DFT results

Formula, Space group, Case, Functional, Remark, Result
amorphous InGaZnO4 cooled from the melt at 270 K/ps, -, "O atom (neighbours Ga at 1.94 Å (which has 4 O), Zn at 2.03 Å (5 O), Ga at 2.04 Å (5 O), Zn at 2.07 Å (4 O); 2.33 Å from the defect) at interstitial H (charge 0; as H on metal; nearest metals Zn at 1.7 Å, In at 2.1 Å, Ga at 2.7 Å, Zn at 2.8 Å and Ga at 3.0 Å)", LAK on r2SCAN geometries, a learned potential made the glass; the structure isn't a minimum in HSE06; this form is never the stable one in HSE06, net s spin on the atom (in its PAW sphere) 0.004 electrons; net p spin on the atom (in its PAW sphere) 0.118 electrons
α-quartz SiO2, P3221, "carbon interstitial (C_i), net spin 0 μB at charge +2 and 1 μB at charge +1", DFT (r2SCAN), the same atoms are lower as another defect; one charge is never the lowest (negative U); this method missed its lab check, transition level above valence band (+2/+1) 2.02 eV; transition level below conduction band (+2/+1) 4.58 eV